DFT results

TaVSe5 in I4mm, tetragonal, at 2 GPa
functional: DFT (r2SCAN)
electronic DOS in a window of about ±0.2 eV centered on the Fermi energy: 0.591 states/eV per atom

L11 PtCu, -2% uniaxial strain along [0001]
functional: LDA (VWN)
electronic DOS in a window of about ±0.2 eV centered on the Fermi energy: 0.463 states/eV per atom
mean Fermi speed: 6.892 10⁵ m/s

MoPI in P-6m2, hexagonal
functional: RPBE
electronic DOS in a window of about ±0.2 eV centered on the Fermi energy: 0.737 states/eV per atom
spin polarization near the Fermi level: 55.11 %
largest local magnetic moment (spin contribution): 1.267 μB

FeNiB2 in Pmc21, orthorhombic, +2.25% biaxial strain in the (001) plane
functional: revPBE
remark: doubtful
electronic DOS in a window of about ±0.2 eV centered on the Fermi energy: 0.168 states/eV per atom